Simulation summary

[HSE] Aurivillius-phase Sr2Bi4Ti5O18 (space group Aea2, No. 41): computed minimum direct band gap = 3.85 eV, computed band-gap energy (incl. SOC) = 3.78 eV, ρ = 6.96 g/cm^3, energy above the lowest-energy combination of other phases = 5 meV atom⁻¹
[r2SCAN+rVV10] BaAs2P (space group C2/m, No. 12): modulus of rigidity = 25 GPa, elastic modulus = 62 GPa